Calculated properties

PdTiMoS6 (space group Cm), Se substituting for S (site 1 of 6), 1 in 30
functional: PET-OMAD-S (machine-learned potential)
remark: doubtful: it includes the strain energy of another functional's geometry
substitution energy E_sub: 0.2 eV

GeSi5C6 (space group P3m1), B substituting for C (site 6 of 6), 1 in 24
functional: SevenNet-l3i5 (machine-learned potential)
substitution energy E_sub: 1.0 eV

LiTi3S6 (space group P-3m1), Pb substituting for Ti (site 2 of 2), 1 in 9
functional: PBE+D3(BJ)
substitution energy E_sub: 5.0 eV

monoclinic sodium silicide (NaSi) (space group C2/c, No. 15), silicon-site germanium (site 1 of 2), 1 out of 16
functional: PBEsol
remark: doubtful
substitution energy E_sub: -0.2 eV

hexagonal Ca3TiCBi2 (space group P-6m2, No. 187), bismuth-site sulfur, 1 out of 8
functional: r2SCAN
remark: doubtful
substitution energy E_sub: -2.2 eV

hexagonal lithium phosphide (space group P63/mmc, No. 194), lithium-site cadmium (9-fold site), 1-in-54 doping, with +2% equibiaxial strain parallel to (0001)
functional: WC
remark: doubtful: it includes the strain energy of another functional's geometry
substitution energy E_sub: 1.1 eV

orthorhombic NbMo3Se8 (space group Pmm2, No. 25), selenium-site tellurium (site 3 of 4), 1 out of 16
functional: PBE+D3(BJ)
substitution energy E_sub: 0.6 eV

trigonal magnesium silicon nitride (MgSiN2) (space group P3m1, No. 156), nitrogen-site carbon (3-fold site), 1 out of 18
functional: r²SCAN+D3(BJ)
substitution energy E_sub: 2.8 eV